{"formula": "Ba₃Al₂Ge₄", "sg": "C2/m", "xc": "r2SCAN", "intraband plasma frequency [eV]": 0.58, "root-mean-square Fermi velocity [×10⁵ m/s]": 3.75, "resistivity–mean free path product (ρλ) [×10⁻¹⁶ Ω m²]": 581, "minimum plasma energy ħω_p [eV]": 0.53, "max. plasma freq. [eV]": 0.64, "ρλ along the most favorable axis [×10⁻¹⁶ Ω m²]": 477}
{"formula": "TlSm2F7", "sg": "Cmmm", "xc": "r2SCAN", "CBM effective mass [m₀]": 1.20}
{"formula": "Hf3NiCu2", "sg": "Cmmm", "xc": "r2SCAN", "CIELAB lightness L*": 75, "CIE 1976 a* coordinate": 1, "yellowness (b*)": 5, "C*": 5}
{"formula": "PbIn₂UCl₈", "sg": "P2/m", "xc": "r2SCAN+rVV10 shifted to the HSE06 gap", "refractive index at 589 nm at 27° to the c axis": 1.93, "index of refraction along b at a wavelength of 589 nm": 2.05, "index of refraction at 589 nm along a principal axis tilted 39° from a": 2.18}